Computed values

formula, space group, case, theory, remark, result
BaPtIrGe2, I-4m2, -, DFT (PBEsol), -, density of states N(E) averaged over approximately EF ± 0.2 eV 0.429 states/eV per atom
Sc5GeSeS4, C2/m, -, HSE06 hybrid DFT, -, volume 20.2 Å3/atom
MnPbF6, P-1, lattice fixed to that of MnSnF6, DFT (PBEsol), -, bulk modulus B0 8 GPa
Ba3SrGe2O8, Amm2, under +1.5% shear between [100] and [010], mBJ, doubtful, harmonic mean of the directional hole effective masses 2.144 m_e
Y2Cu2S5, P4_2/m, -, HSE06 hybrid DFT, -, E_f -1.24 eV atom⁻¹
Mg3GeS2Se2, Cmmm, -, HSE06 hybrid DFT, -, calculated direct band gap 2.514 eV; median optical transition energy 5.296 eV
CsCuBr2I, I4/mmm, -, DFT (PBEsol), -, E_f -0.99 eV atom⁻¹
C5H4N2O3S2, P-1, -3.6% biaxial strain in the (001) plane, rVV10, doubtful, harmonic mean of the directional hole effective masses 1.752 m_e
PdNi6Ag2In3, P3m1, -, DFT (PBEsol), -, density of states N(E) averaged over approximately EF ± 0.4 eV 0.860 states/eV per atom
Ba2IrO4, P2/m, -, SCAN+rVV10, -, magnetic moment per atom 0.14 μB/atom
AuPd2CuSn2, P3m1, -, r2SCAN+D3(BJ)+SOC, -, volume 16.6 Å3/atom
TiMoCo3Pt3, P-4m2, -, EAM (force field), -, softest optical mode frequency at q = 0 (negative if unstable) 91.22 cm-1
Bi2AlS4I, C2/m, (001) in-plane biaxial strain of -1%, r2SCAN meta-GGA, -, unit cell dimension a 12.03 Å; b lattice parameter 3.793 Å; lattice constant c 10.28 Å; ρ 5.554 g/cm3; mean NN distance 2.604 Å; minimum first-shell coordination distance d_min of S 2.368 Å
Fe7Pd9, I4/mmm, (110) in-plane biaxial strain of +0.5%, DFT (PBEsol), not the ground state, magnetic moment per atom 0.24 μB/atom
AgAuN2O6, P2, at 8 GPa, DFT (PBEsol), doubtful, harmonic mean of the directional hole effective masses 1.308 m_e
CaMgAg4Si2S8, Amm2, -, r2SCAN meta-GGA, doubtful, harmonic mean of the directional hole effective masses 1.520 m_e
xenon, P6_3/mmc, -, DFT-LDA, -, energy relative to the face-centred cubic (fcc) structure -0.04 meV atom⁻¹
ScTaBi, I4/mmm, -, PET-OMAD-S (machine-learned potential), -, E_f -0.29 eV atom⁻¹
NaSr2Fe2N3, C2/c, -1.5% strain applied along the [100] axis, DFT (PBEsol), -, magnetic moment per atom 0.00 μB/atom
Tl3GaAlSb5, Imm2, -, DFT (PBEsol), -, density of states N(E) averaged over approximately EF ± 0.2 eV 0.070 states/eV per atom
MgYPd, P-62m, -, HSE06 hybrid DFT, -, density of states N(E) averaged over approximately EF ± 0.2 eV 0.577 states/eV per atom
Hf3Pt2NiSi3, P3m1, -, SCAN, -, CBM effective mass 1.05 m_e
Na2SeCl2Br4, I4/m, -, DFT (PBEsol), -, volume 27.0 Å3/atom
BaSrHgSn, F-43m, -, PET-OMAD-S (machine-learned potential), -, bulk modulus B0 30 GPa